Computed values

[hybrid DFT (HSE06)] HfNbPd4 (Pmmm), on the lattice of TaNbPd4: calculated electronic band gap = 0.00 eV
[OFR2] Si6GeCSn4 (C2), +1.2% biaxial strain in the (001) plane: electronic DOS in a window of about ±0.4 eV centered on the Fermi energy = 0.131 states/eV per atom
[DFT (LDA)] MgGa2SnN4 (Pmm2): mean atomic volume = 12.3 Å3/atom
[optB88-vdW] NiSi2 (Fm-3m), +2% uniaxial strain along [110] (remark: without LO-TO splitting): highest phonon wavenumber at q = 0 (without LO–TO splitting) = 312 cm⁻¹